First-principles data

Formula & Space group & System & Method & Remark & Result \\
\hline
V3Mo2Pd & P4/mmm & neutral Mo-on-V antisite (next to 4 Mo, 4 Pd and 6 V), 24-atom cell, from the pure elements & HSE06 hybrid DFT & doubtful: it includes the strain energy of another functional's geometry & formation energy 0.58 eV \\
Sc$_2$PdAu & #123 & neutral Sc-on-Au antisite defect, 32-atom simulation cell & HISS & - & average DOS within approximately ±0.4 eV of the Fermi level 0.483 states/eV per atom \\